r2SCAN+rVV10 gives benzene adsorbed on Mo(110), with half a layer of O in threefold hollows (2×1) (undissociated, 0.89 molecules/nm²) a shortest non-bonded adsorbate C to surface Mo distance of 3.24 angstrom.